crystal & symmetry & case & functional & remark & result \\
\hline
indium nitride & - & Ta replacing In (Ta$_{\mathrm{In}}$), defect charge of +2 & HSE06 (partly with r²SCAN force constants) + T-matrix & not checked against measurements; the defect's scattering is probably a little low; a charged defect's resonance can depend on the cell's size; from a small supercell, whose images affect the defect strongly & lowest resonant phonon-scattering frequency, sharp or broad, from the scattering phase shifts 5.6 THz \\
Ru & P63/mmc & Ti-O pair (Ti on Ru's site and interstitial O), 96-site supercell, 2.74 Å apart, sharing 3 host neighbours, O beside 4 Ru & PBEsol on rescaled r²SCAN geometries & not checked against measurements; may not be converged with the k-mesh & binding energy of the complex (positive if association is favoured) 0.071 eV \\
Si0.5Ge0.5(100), with OH on each dimer's Si and H on its Ge, on alternate sides of the row & - & C atom (in C8H26N4Sn; bonded to 3 H and N; one of 8 alike) of reacted Sn(NMe2)4 (turned into C8H26N4Sn (with H2 from the slab, on Ge)), coverage 0.82 per nm² & r²SCAN ΔSCF on r²SCAN+rVV10 geometries & not checked against measurements; one random arrangement of the alloy; other products may be lower & shift in C 1s binding energy from that of C bonded to 3 H and N in tetrakis(dimethylamido)tin(IV) vapour -0.86 eV; initial-state component of the C 1s chemical shift with respect to C with one N and 3 H neighbours in tetrakis(dimethylamido)tin(IV) vapour 0.62 eV; core-hole screening contribution to the carbon 1s shift relative to C bonded to 3 H and N in gaseous Sn(NMe2)4 -1.48 eV \\
orthorhombic (Pca2_1) HfO$_2$(111) ferroelectric capacitor with Ru(0001) electrodes at zero bias & - & 6 cation planes thick, hcp Ru strained to fit the film, abrupt single-domain model, polarization counted from cubic fluorite, with 1/2 H added for each outermost cation at its top interface, polarized away from the top interface & LDA on r²SCAN+rVV10 geometries & not checked against measurements & change in the top electron barrier on going from the stoichiometric to the off-stoichiometric interface 0.10 eV \\
pyridine adsorbed on GaAs(100)-(2×2), ending in As dimers with one H each & - & undissociated, 0.78 molecules/nm² & r²SCAN+rVV10 & not checked against measurements & adsorption energy, defined as E(adsorbate/surface) − E(surface) − E(free adsorbate) -0.49 eV \\
monoclinic zirconia & - & Cl replacing O complexed with Si replacing Zr (Cl$_{\mathrm{O}}$–Si$_{\mathrm{Zr}}$), charge +1, on the O site with 3 Zr at 2.05 to 2.16 Å, atom: Cl with 1 Si at 2.32 Å, 2 Zr at 2.52 to 2.54 Å and 7 O at 2.71 to 2.96 Å, part of the defect & r²SCAN & - & net Bader charge on Cl in the ground state -0.72 e \\
amorphous In-Zn oxide (In:Zn = 1:5) & - & Zn atom (bonded to 3 O at 1.89 to 1.92 Å), defect-free, quenched sample 3 & LAK on r²SCAN geometries & such values missed their lab check; a learned potential made the glass & zinc-67 quadrupolar coupling C_Q 54.2 MHz \\
a-In-Sn-Zn-O (In:Sn:Zn = 3:1:2) containing an H_i defect & - & mean over samples, E$_F$ = E$_c$, versus ½H$_2$ & HSE06 (relaxed in HSE06) & a learned potential made the glass; not checked against measurements & lowest defect formation energy over all sites, charge state +1 -1.30 eV; formation energy of the charge -1 defect at its most stable site, with only hydrides counted in the -1 state 1.06 eV \\
aluminum nitride & - & B replacing Al complexed with Hf replacing Al (B$_{\mathrm{Al}}$–Hf$_{\mathrm{Al}}$), C1 geometry, q = +1 & HSE06 at r²SCAN's lattice & - & average B–N bond length over 4 bonds to the defect B 1.664 Å \\
gaseous TaH2 & - & name: tantalum dihydride & r²SCAN-D4//ωB97X-D3(BJ) & not checked against measurements; a ground state's spin is unsure; not a one-electron transition, so may not be a spectrum's first strong band; this method's vertical and adiabatic electronic energies are in an impossible order, so at least one is poor & E(neutral) − E(anion) with both at the neutral equilibrium geometry 0.84 eV \\
the gas-phase protolysis SiHCl2OH + H2O → SiHCl(OH)2 + HCl & - & - & ωB97M-V//ωB97X-D3(BJ) & this method missed its lab check on activation energies; part of the path wasn't followed, so the barrier may be higher & enthalpy of activation at 298 K (singlet pathway, from separated reactants) 49.5 kJ/mol \\
the reaction Mo(cyclo[CCHCHCHCH])(Cp)* → Mo(Cp)* + cyclo[CCHCHCHCH]* on Mo/N-terminated β-Mo2N(001) & - & - & optB88-vdW//rev-vdW-DF2 & this method puts whole depositions too far uphill; an adsorbate's ring lies on the surface, and has nearly left its metal & Δ$_r$E for separately adsorbed species 0.29 eV \\